DFT results

tetragonal La2Pd4Pt2Ge (space group I4/mmm, No. 139) was studied in DFT-r2SCAN (remark: elastically unstable), where its density equals 11.1 g/cm³.